Calculated properties

Within rev-vdW-DF2, WMo3N4 (Fmm2) (remark: doubtful: it includes the strain energy of another functional's geometry) is found to have an energy relative to the C2/m order of -0.327 meV/atom.